Computed values

[r²SCAN+D3(BJ)] orthorhombic ordered Si0.5Ge0.5S2 in Pbcm, #57, (2,2) superlattice: ΔHf = -0.63 eV atom⁻¹
[PBEsol] In2Al2P2BiSb in Pc, 2 + 2 superlattice (remark: doubtful: it includes the strain energy of another functional's geometry): ΔHf = -0.06 eV atom⁻¹
[PBEsol] trigonal SnPbSSe in P3m1, #156, (3,3) superlattice: ΔHf = -0.43 eV atom⁻¹
[AM05] hexagonal PdPtAu2 in P-6m2, #187, (1,1) superlattice (remark: doubtful: it includes the strain energy of another functional's geometry): ΔHf = 0.04 eV atom⁻¹
[rev-vdW-DF2] monoclinic Sn2Ge2SSe2Te in Pm, #6, (4,4) superlattice: ΔHf = -0.32 eV atom⁻¹
[PBE] monoclinic FeRuCo2Ni2 in Pm, #6, (1,1) superlattice: ΔHf = 0.09 eV atom⁻¹
[PBEsol] rhombohedral NbW3 in R-3m, #166: ΔHf = -0.06 eV atom⁻¹
[PET-MAD-S 1.6+D3(BJ) (machine-learned potential)] orthorhombic Cd2Zn2S3Te in Pmm2, #25: ΔHf = -0.81 eV atom⁻¹
[PBEsol] NaAgSe in P4/nmm: ΔHf = -0.60 eV atom⁻¹
[r2SCAN] monoclinic Cs2AgAuO2 in C2/m, #12, (1,1) superlattice: ΔHf = -0.91 eV atom⁻¹
[TPSS] monoclinic TaMoAs2 in P21/m, #11 (remark: doubtful: it includes the strain energy of another functional's geometry): ΔHf = -0.35 eV atom⁻¹
[PET-OMat-S (machine-learned potential)] orthorhombic ordered NiGe0.5Si0.5 in Pmc21, #26: ΔHf = -0.36 eV atom⁻¹